DFT results

Crystal  Space group  Case  Theory  Length of lattice vector a [angstrom]  Lattice constant c [angstrom]  Mass density [g/cm3]  Mean nearest-neighbor separation [angstrom]  Shortest center-to-vertex distance in the Ag coordination polyhedron [angstrom]  Largest Ag–ligand distance in the first coordination shell [angstrom]
tetragonal TiRhAg2  I4/mmm  at 1.5 GPa  r2SCAN meta-GGA  3.738  8.875  9.816  2.643  2.643  2.901